r2SCAN+rVV10 gives an adsorbed Ru monomer on a pseudomorphic Ag double layer on W(110) (remark: not checked against measurements; a lower route may have been missed; the adatom is partly embedded, or the surface buckles under it; probably depends on the cell's size; the added element's arrangement is assumed) a barrier for exchange with a surface atom of 0.805 eV.